Computed values

With r2SCAN+U, we obtain for MgNiO2 [R-3m] a compression modulus of 189 GPa.
Calculations on Sr2YTaO6 [P21/c] with r²SCAN yield a compression modulus of 150 GPa.
Calculations on EuIrGe2 [Cmcm] with r²SCAN yield a compression modulus of 100 GPa.
With r²SCAN, we obtain for Zn3MnS4 [P3m1] a compression modulus of 73 GPa.